DFT results

Task: estimate the DD-PBE0 on HSE06 geometries result for Ti on Hf's site next to Zr on Hf's site in monoclinic HfO2 (P21/c) (charge -2, spin 1, about C1 symmetry, nucleus: Hf with 7 O at 2.05 to 2.27 Å, 3.39 Å from the atom with the most spin) (remark: hardly checked against measurements for such a metal; the isotropic part lacks core polarization).
Answer: isotropic ¹⁷⁷Hf hyperfine coupling a 2.74 MHz and axial ¹⁷⁷Hf hyperfine coupling b (A∥ = a + 2b) -0.08 MHz

Task: estimate the DD-PBE0 on HSE06 geometries result for a nitrogen–aluminum defect pair (N_{O}–Al_{Zr}) in HZO (HfZrO4) (Pc) (polar orthorhombic phase, Hf and Zr in alternate (001) planes, charge +3, spin 1/2, on the O site with 1 Hf and 2 Zr at a mean 2.11 Å, about C1 symmetry, nucleus: Hf with 7 O at 2.10 to 2.25 Å, 3.17 Å from the atom with the most spin) (remark: the isotropic part lacks core polarization).
Answer: isotropic ¹⁷⁷Hf hyperfine coupling a 13.1 MHz and axial ¹⁷⁷Hf hyperfine coupling b (A∥ = a + 2b) 1.32 MHz

Task: estimate the PBEsol on HSE06 geometries result for nickel replacing hafnium (Ni_{Hf}) in tetragonal hafnium silicate (HfSiO4) (I41/amd) (charge -1, spin 3/2, about Cs symmetry, nucleus: Hf with 8 O at 2.10 to 2.29 Å, 3.5 Å from the atom with the most spin, mean of 2 alike) (remark: hardly checked against measurements for such a metal; the isotropic part lacks core polarization).
Answer: isotropic ¹⁷⁷Hf hyperfine coupling a -2.28 MHz and axial ¹⁷⁷Hf hyperfine coupling b (A∥ = a + 2b) 0.15 MHz